Calculated properties

With r2SCAN, we obtain for Ba₃PdCu in P2₁/m a formation energy of -0.23 eV per atom.
With r²SCAN+rVV10, we obtain for HgPtBr₅ in C2/c a mean Bader basin volume (Hg) of 22.9 Å³, a mean Bader basin volume (Pt) of 17.6 Å³ and a mean Bader basin volume (Br) of 31.3 Å³.
Calculations on K₃Pr₂HoS₆ in C2/m with r²SCAN+rVV10 yield a mean Bader basin volume (K) of 21.0 Å³, a mean Bader basin volume (Pr) of 19.9 Å³, a mean Bader basin volume (Ho) of 15.6 Å³ and a mean Bader basin volume (S) of 34.3 Å³.
With r2SCAN, we obtain for LaGa₂Ge₂ in I4/mmm a mean Bader basin volume (La) of 23.2 Å³, a mean Bader basin volume (Ga) of 18.4 Å³ and a mean Bader basin volume (Ge) of 23.0 Å³.